Computed values

Compound; Space group; Theory; Remark; Energy of mixing from AlN and GaN in the P63mc structure [meV/atom]
ordered Al0.25Ga0.75N; P3m1; PBE; doubtful: it includes the strain energy of another functional's geometry; 6.702
ordered Al0.75Ga0.25N; P3m1; PBE; doubtful: it includes the strain energy of another functional's geometry; 6.635